Computed values

an N vacancy near the interface of SiO2 on polar GaN surfaces (in GaN, 1.3 Å from interface 1 (GaN (0001), Ga face, against SiO2), 4 Ga neighbours) was studied in HISS (remark: one site in one model; one charge is only metastable; the defect moves or rebonds away from this site; includes a wider rearrangement of the stack; the same calculation in HSE06 missed its lab check), where its -1/-2 trap level above the GaN valence band edge equals 4.95 eV and its -1/-3 trap level above the GaN valence band edge equals 4.78 eV.